crystal & space group & case & theory & result \\
\hline
hexagonal Ti$_{2}$SiPb & P$\bar{6}$m2 & -1.5% biaxial strain parallel to (0001) & DFT (PBE) & average volume per atom 19.7 Å³ per atom \\
rhombohedral PtRh$_{5}$B$_{6}$ & R32 & - & DFT (PBEsol) & near-Fermi-level density of states (DOS, window half-width ≈ 0.4 eV) 0.235 states/eV per atom \\